{"formula": "AlH(CH3)2F on Al/Ru-terminated RuAl(110)", "xc": "rev-vdW-DF2", "longest Al-C bond length within the adsorbate [Å]": 2.13, "Al-F bond length within the adsorbate [Å]": 1.76, "Al-H bond length within the adsorbate [Å]": 1.92}